Simulation summary

With PBEsol, we obtain for the band of the O-C stretch of CH2 bonded to C and O (mixed with the C-C stretch of CH3 bonded to C; 2 modes per cell) at the reacting site after the step O-H* + Si(OEt)4 → O-Si(OEt)3* + EtOH on amorphous InGaZnO4 surface model (OH coverage = 6.9 nm⁻²) (1.2 nm² supercell) (remark: not checked against measurements; one small patch, and a learned potential made the glass; the product may have lower forms; rough, from few k-points) an infrared intensity (per cell, summed over both in-plane directions) of 300 km/mol. With r²SCAN+rVV10, we obtain for the band of the symmetric C-H stretch of CH3 bonded to O (one mode per cell) at the reacting site after the step O-HfCl3* + MeOH → O-HfCl2(OMe)* + HCl (earlier: HfCl4 binds at O-H and loses Cl as HCl) on Q³ α-cristobalite SiO2(101) surface (4.9 SiOH nm⁻²) (1.6 nm² supercell) (remark: not checked against measurements; the product may have lower forms) an infrared intensity (per cell, field normal to the surface) of 0.6 km/mol.